First-principles data

| Formula | Symmetry | System | Functional | Result |
|---|---|---|---|---|
| Ca2AuN (calcium gold nitride) | R-3m, rhombohedral | 197Au Mössbauer spectrum | r²SCAN | quadrupole splitting (Au) 1.70 mm/s; field gradient Vzz (Au) 16.1 ×10²¹ V/m²; field gradient's asymmetry (Au) 0.00 |
| intermetallic Ba2AuZnSn2 | P-6m2, hexagonal | 197Au Mössbauer spectrum | r²SCAN | quadrupole splitting (Au) 3.02 mm/s; field gradient Vzz (Au) 28.5 ×10²¹ V/m²; field gradient's asymmetry (Au) 0.00 |
| Co2IrGa3 | P4/mmm | 193Ir Mössbauer spectrum | r²SCAN | quadrupole splitting (Ir) 0.14 mm/s |
| intermetallic Ba8RhPt2Au | P2/m, monoclinic | 197Au Mössbauer spectrum | r²SCAN | quadrupole splitting (Au) 1.37 mm/s; field gradient Vzz (Au) 12.8 ×10²¹ V/m²; field gradient's asymmetry (Au) 0.24 |